{"formula": "amorphous In-Ga-Zn-O (In:Ga:Zn = 1:1:2)", "case": "O atom (bonded to 1 Ga and 3 Zn; 3.01 Å from the defect) at an O vacancy (charge +2; the missing O was bonded to 2 Ga and 1 Zn; nearest metals Zn at 2.6 Å, Ga at 2.9 Å, Ga at 3.0 Å, Zn at 3.1 Å and Zn at 3.2 Å)", "xc": "r2SCAN meta-GGA", "remark": "such values missed their lab check; a learned potential made the glass; includes a lasting rearrangement of the glass", "electric quadrupole coupling constant C_Q of the O-17 nucleus [MHz]": -2.84, "EFG asymmetry parameter η": 0.51}
{"formula": "oxygen vacancy near the GeO2/Ge(001) interface", "case": "0.6 Å into the amorphous GeO2 from interface 1, total charge 0, reaction: among the atoms of Ge-Ge + HCl, a step that breaks Ge-Ge and O-H and forms Ge-Cl, Ge-O, Ge-H and Ge-O", "xc": "HSE06 hybrid DFT", "remark": "one path at one site in one model; may include a change elsewhere in the stack; not checked against measurements", "relative energy of the initial state (zero: separated neutral site and HCl gas molecule) [eV]": 1.00, "final-state energy relative to the isolated neutral site and gas-phase HCl [eV]": -0.68}
{"formula": "P21/c monoclinic ZrO2 with cation-site Al (3.12%) and anion-site H (1.56%)", "case": "zero stress, one Zr31AlO63H special quasirandom structure (SQS)", "xc": "r2SCAN+rVV10", "mean q_B(Al) [e]": 2.58, "mean q_B(Zr) [e]": 2.68, "mean q_B(O) [e]": -1.35, "mean q_B(H) [e]": -0.62}
{"formula": "the gas-phase addition Mo((CH3)3CN)2(N(CH3)2)2 + SiH4 → MoH(SiH3NC(CH3)3)((CH3)3CN)(N(CH3)2)2", "xc": "ωB97X-D3(BJ)", "ΔS_r(T = 298 K, P = 1 bar) [J/(mol K)]": -208.2, "ΔZPE_rxn [kJ/mol]": 20.1}
{"formula": "W_2/SiO2(101) (α-cristobalite, 4.9 Si-H nm⁻²)", "case": "non-reacted adsorption configuration", "xc": "r2SCAN+rVV10", "remark": "this method missed its lab check; rests on an intact structure that is metastable against reacting with the surface", "relative energy of the upright or heaped isomer with respect to the flat-lying isomer [eV]": 0.05}
{"formula": "Si(100)-(2×1), with one Cl on each dimer atom", "case": "etch step Cl(g) → Cl (on its neighbour Si), with none of the surface's bonds parted (the first reaction of Cl• near the Si-Si back bond of (*O)(*Si)(*SiCl)SiCl; O inserted in one of its back bonds), 1.18 nm² cell", "xc": "rev-vdW-DF2//r2SCAN+rVV10", "remark": "not checked against measurements; a structure isn't fully relaxed; its electronic state is in doubt; without the halogen atom's spin-orbit coupling", "ΔE_rxn (separated reactants → product) [eV]": -1.64}
{"formula": "pair of neutral Tc and Re atoms in vacuum", "case": "lowest state found, V(r)/(Z_1Z_2e²/4πε_0r)", "xc": "scalar-relativistic r2SCAN", "remark": "not checked against measurements", "screening function at an interatomic distance of 0.35 Å": 0.0809, "screening function at an interatomic distance of 0.4 Å": 0.0633, "screening function at an interatomic distance of 0.45 Å": 0.0496, "screening function at an interatomic distance of 0.5 Å": 0.0388, "screening function at an interatomic distance of 0.6 Å": 0.0249, "screening function at an interatomic distance of 0.7 Å": 0.0166}
{"formula": "an O vacancy with added H near the interface of Al2O3 on 4H-SiC(0001)", "case": "0.8 Å into the amorphous Al2O3 from interface 1, the Si face, (0001), of 4H-SiC against Al2O3", "xc": "HSE06 hybrid DFT", "remark": "one site in one model; includes a wider rearrangement of the stack; involves a charge that breaks a bond of the interface's own; not checked against measurements", "binding energy (positive if bound) relative to interstitial H 4.6 Å into the amorphous Al2O3 (Fermi level at mid-gap of 4H-SiC) [eV]": -0.03, "binding energy (positive if bound) relative to interstitial H 4.6 Å into the amorphous Al2O3 (Fermi level at the CBM of 4H-SiC) [eV]": -2.53}
{"formula": "TiN(100) surface with one top-plane N atom replaced by Ir", "case": "Ir displaced from the lattice site after relaxation", "xc": "RPBE on rescaled rev-vdW-DF2 geometries", "remark": "the same calculation in rev-vdW-DF2 missed its lab check on pure metals; run without spin, though it may be magnetic", "replacement energy of N by Ir, with solid Ir as the Ir source and gaseous NH3 minus 3/2 H2 as the N reservoir [eV]": 1.82, "E_segr from a like site at 4.3 Å depth to this site (negative if exothermic) [eV]": -4.41}
{"formula": "monoclinic HfO2", "sg": "P21/c, #14", "case": "defect pair of fluorine in an interstitial position and a niobium atom occupying a hafnium lattice site (F(i)–Nb(Hf)), charge +1, spin 1/2, about C1 symmetry, nucleus: Hf with 7 O at 2.06 to 2.22 Å, 2.18 Å from the atom with the most spin", "xc": "r2SCAN on HSE06 geometries", "net unpaired spin inside the atomic Voronoi polyhedron [electrons]": -0.014}
{"formula": "ordered Mg0.25Zn0.75Se", "sg": "P-43m, #215", "case": "fluorine in an interstitial position (F(i)), ordered alloy", "xc": "G0W0 from r2SCAN + r2SCAN relaxation energies", "remark": "a lower state may be missing; the host's gap may be too narrow; not converged with the cell's size; not checked against measurements", "trap level E_t − E_v (-1/+1) [eV]": 0.67}
{"formula": "elementary step SiH2Cl2* → SiH2Cl* + Cl* on NiSi2(111) (Si termination) with CH2CHCH2 pre-adsorbed at 5.2 per nm²", "case": "A = 1.15 nm²", "xc": "RPBE//rev-vdW-DF2", "remark": "not checked against measurements; the surface itself rearranges; the layer has a lower arrangement that the search missed; the search may have missed a lower arrangement of the layer", "ΔE_rxn (species adsorbed separately) [eV]": 0.74}
{"formula": "beta-Ga2O3", "sg": "C2/m, #12", "case": "defect pair of an oxygen vacancy and a beryllium atom occupying a gallium lattice site (VO–BeGa), charge 0, spin 1/2, on the Ga site with 4 O at a mean 1.84 Å and the O site with 3 Ga at a mean 1.91 Å, about Cs symmetry, nucleus: Be with 3 O at 1.56 to 1.59 Å, part of the defect, 3.9 Å from the atom with the most spin", "xc": "HSE06 hybrid DFT", "remark": "this charge is never the stable one", "smallest-magnitude principal ⁹Be hyperfine value [MHz]": 0.17, "middle in absolute value of the three ⁹Be principal hyperfine couplings [MHz]": 0.22, "principal hyperfine value of Be-9, largest in magnitude [MHz]": -0.73}
{"formula": "clean InP (111)A substrate with the (2×2) surface structure", "case": "neutral As atom on P's site, surface supercell of 1.80 nm²", "xc": "r2SCAN+rVV10", "Bader charge of the As atom (in the second atomic layer (a fourfold site)) [e]": -0.87, "Bader charge of the As atom (in the second atomic layer (a threefold site)) [e]": -0.58, "arsenic Bader charge, fourth atomic layer [e]": -0.88, "Bader charge of As in the fifth subsurface layer [e]": -0.86}
{"formula": "Ge_N-doped cubic BN (F-43m) at 1.56% N-site occupancy (1.3×10^21 cm^-3)", "case": "ordered doping, neutral 3m-symmetry centers, lattice parameters constrained to undoped r2SCAN values, excluding spin-orbit coupling", "xc": "TASK on r2SCAN geometries", "remark": "not checked against measurements; another form is close in energy, and other methods may prefer it; one dopant per cell can't show mixed charge states", "no. of free carriers per dopant (host conduction or valence band)": 0.00}
{"formula": "clean Si0.75Ge0.25(001)-(2×1) with a_in-plane = a_Si (ε = −1.0%)", "case": "reaction N (adatom) + Si (top layer) → N (top layer) + Si (adatom) (an adatom's exchange into the top layer), surface supercell of 2.36 nm²", "xc": "transition-state theory on r2SCAN+rVV10", "remark": "not checked against measurements; may be too high, as neighbouring dimers tilt alike at a saddle; one random arrangement of the alloy", "log10 of the rate constant in s⁻¹ at 400 °C": 6.4, "log10 of the rate constant in s⁻¹ at 600 °C": 7.9, "log10 of the rate constant in s⁻¹ at 800 °C": 8.9, "log10 of the rate constant in s⁻¹ at 1000 °C": 9.5}
{"formula": "alpha-Al2O3", "sg": "R-3c, #167", "case": "tantalum in an interstitial position (Ta(i)), M_tot = 2 μ_B at q = +1, M_tot = 1 μ_B at q = 0", "xc": "HSE06 hybrid DFT", "remark": "such barriers missed their lab check, and real ones can be far lower", "classical thermal barrier for electron capture from the 1D configuration-coordinate model, starting charge state +1 [eV]": 0.01, "Marcus activation energy for electron capture by the defect in charge state +1 [eV]": 0.03}
{"formula": "amorphous In-Ga-Zn-O (In:Ga:Zn = 1:3:6)", "case": "Zn atom (bonded to 4 O; 2.94 Å from the defect) at an O vacancy (charge +2; the missing O was bonded to 1 Ga and 2 Zn; nearest metals Zn at 2.3 Å, Zn at 2.4 Å, Ga at 2.5 Å, Zn at 2.9 Å and Ga at 3.0 Å)", "xc": "LAK on r2SCAN geometries", "remark": "such values missed their lab check; a learned potential made the glass", "⁶⁷Zn quadrupole coupling constant (C_Q) [MHz]": 29.9}
{"formula": "decomposition of surface-bound CH3CH2I to surface-bound C2H5 and I on Ir(111) with 11.6 coadsorbed F atoms per nm²", "case": "A = 1.03 nm²", "xc": "RPBE//rev-vdW-DF2", "remark": "not checked against measurements", "ΔE_rxn (species adsorbed separately) [eV]": -0.60}
{"formula": "C", "sg": "Fd-3m, #227", "case": "defect pair of a tin substitutional and a beryllium substitutional (SnC–BeC), charge -1, spin 1/2, about C3v symmetry, nucleus: Sn with 6 C at 1.93 to 2.46 Å and 1 Be at 1.96 Å, part of the defect, 1.96 Å from the atom with the most spin", "xc": "DD-PBE0 on HSE06 geometries", "remark": "the isotropic part lacks core polarization", "¹¹⁹Sn isotropic hyperfine parameter [MHz]": -6325, "axial component b of the tin-119 hyperfine tensor (A∥ = A_iso + 2b) [MHz]": -362}
{"formula": "HfO2 model cluster Hf(OH)3-OHf(OH)3 at the first transition state of its hafnium–oxygen bond cleavage by H3PO4 in aqueous medium", "case": "no further explicit waters, etchant at 1 mol/L, a path on which the metal first binds the new group; at this point: Hf-O forms", "xc": "ωB97M-V/SMD//B3LYP-D4", "Wiberg bond order between the central Hf and the leaving O": 0.86, "intrinsic atomic orbital (IAO) charge on the Hf center [e]": 1.86, "IAO partial charge of the leaving oxygen atom [e]": -0.84, "Wiberg index for the partially formed Hf-O bond": 0.07}
{"formula": "SiH2I2 adsorbed on bare Pd(111)", "case": "coverage 0.95 per nm², reacted: split into SiH (on Pd), H (on Pd) and 2 × I (on Pd), 1 Si-H and 2 I-Si bonds opened", "xc": "r2SCAN+rVV10", "remark": "this method missed its lab check", "reactive adsorption energy E_ads vs. gas-phase adsorbate (more negative = stronger binding) [eV]": -5.53}
{"formula": "adsorbed Si(CH3)3 splitting into adsorbed Si(CH3)2 and CH3 on θ-CuAl2(101) (Al/Cu-terminated)", "xc": "r2SCAN+rVV10//rev-vdW-DF2", "remark": "not checked against measurements", "ΔE_rxn (species adsorbed separately) [eV]": 0.13}
{"formula": "C on Si's site with added H near the interface of nitrided SiO2 on 4H-SiC(11-20)", "case": "2.3 Å into the 4H-SiC from interface 1", "xc": "HSE06 hybrid DFT", "remark": "one site in one model; not checked against measurements", "E_b(H) at constant q = -1 (vs. free H atom, E_b > 0 means bound) [eV]": 3.29, "binding energy relative to an isolated H atom with the Fermi level at the conduction band minimum of 4H-SiC (positive = bound) [eV]": 2.98}